Simulation summary

According to r2SCAN+SOC, the point defect Ru_{Zr} (q = 0) (7-fold site) in RuZr5Sb3 (space group #193) (36-atom simulation cell, with respect to the elemental phases) (remark: doubtful: it includes the strain energy of another functional's geometry) has a ΔEf of 1.4 eV.
According to HSE06, PbBi7Ru4 (space group #8) has a computed band gap of 0.0 eV.
At the r2SCAN level, Cu4LuY3C4 (space group #121) shows a formation energy of -0.3 eV per atom.
At the HSE06 level, a (1 0 0)-oriented surface of ZnLaAs2 (space group #129) (4.1 Å thin film) shows a computed band gap of 0.0 eV.
According to r2SCAN+rVV10, the point defect B_{C} in TaHfCN (space group #156) (1 out of 9) has a density of states within about 0.4 eV of the Fermi energy of 0.173 states/eV per atom.
At the PBEsol level, the point defect Pd_{Rh} in Ni4RhNb (space group #216) (1 out of 4) shows a substitution energy E_sub of -0.2 eV.
At the r2SCAN+rVV10 level, the point defect Cd_{V} in scheelite-type VScO4 (space group #88) (1 out of 4) shows a total magnetic moment per cell of 1 μ_B and a largest single-site spin moment (m_max) of 0.714 μ_B.
According to HSE06+D3(BJ), the point defect v_{I} (q = 0) (2-fold site) in AlBrI2 (space group #8) (periodic cell with 36 atoms) has a computed largest energy gap near the Fermi level of 1.776 eV, a total magnetic moment per cell of 1 μ_B and a largest single-site spin moment (m_max) of 0.102 μ_B.
According to HSE06, a (1 1 0)-oriented surface of AlAgZr (space group #107) (10.7 Å thin film) has an E_vac − EF of 4.0 eV.
At the HSE06 level, HfZr2Ga2 (space group P4/mbm) (remark: doubtful: a missing or small moment may come from starting with too little spin, or none) shows a density of states within about 0.4 eV of the Fermi energy of 0.827 states/eV per atom.
According to r2SCAN, Zn2Pt3 (space group #166) has a density of states within about 0.2 eV of the Fermi energy of 0.479 states/eV per atom.
According to r2SCAN+SOC, a (1 1 0)-oriented surface of W3Ta4Ti4 (space group #12) (13.4 Å thin film) (remark: doubtful: it includes the strain energy of another functional's geometry) has a surface formation energy of 2.7 J m⁻².
At the PBEsol level, a (10-11)-oriented surface of AlCu2Co2 (space group #166) (8.8 Å thin film) shows an E_vac − EF of 4.4 eV.
At the PET-MAD-S 1.6 (machine-learned potential) level, Mg3Y2LuIr2Au (space group Amm2) shows a G_Hill of 33.68 GPa, a modulus of elasticity (Hill average) of 89.71 GPa, a highest phonon frequency at q = 0 for the cell used in the calculation of 306.3 cm^-1, a mixing enthalpy with respect to P-62m Mg3Y3Ir2Au and P-62m Mg3Lu3Ir2Au of -2.088 meV per atom, a Hill-averaged Poisson ratio of 0.332 and a longitudinal acoustic velocity (polycrystalline average) of 3.853 km/s.
At the HSE06 level, the point defect Br_{S} in SnHgAg2S2Se2 (space group #5) (1 out of 8) (remark: doubtful: it includes the strain energy of another functional's geometry) shows a substitution energy E_sub of 0.4 eV.
According to rVV10, Bi substituting for V (site 2 of 2) in Mo2V2S3Se5 (space group Pm) (1 in 4) has a substitution energy E_sub of 4.5 eV.
At the MS-B86bl level, a neutral As-on-Al antisite in In3AlAs2Sb2 (space group Fmm2) (32-atom cell) shows a computed ε(lowest unoccupied) − ε(highest occupied) of 0.000 eV.
At the r2SCAN+SOC level, a (1 1 0)-oriented surface of Sn2Au3Ge2 (space group #12) (11.3 Å thin film) (remark: doubtful: it includes the strain energy of another functional's geometry) shows a surface formation energy of 0.6 J m⁻².
At the r2SCAN+SOC level, vanadium substituting for titanium in Mo5Ta4Ti (space group #123) (1 out of 4) shows a density of states within about 0.4 eV of the Fermi energy of 0.887 states/eV per atom.
At the mBEEF level, a neutral Ge-on-Pt antisite (site 3 of 3) in Pt5NiGe3 (space group Cm) (27-atom cell) shows a density of states within about 0.4 eV of the Fermi energy of 0.284 states/eV per atom.
According to optB86b-vdW, the point defect v_{Sn} (q = 0) in SnZnRhRu (space group #216) (periodic cell with 32 atoms) has a density of states within about 0.4 eV of the Fermi energy of 0.708 states/eV per atom.
At the PBEsol level, Bi4Ga3AlS8 (space group #2) shows a mixing enthalpy with respect to C2/c AlBiS2 and C2/c GaBiS2 of 1.417 meV per atom.
At the PBEsol level, AuPd3 (space group #139) shows a density of states within about 0.4 eV of the Fermi energy of 1.460 states/eV per atom.
At the r2SCAN+rVV10 level, a (1 0 0)-oriented surface of CuAgMg4 (space group #97) (13.0 Å thin film) shows an E_vac − EF of 3.6 eV.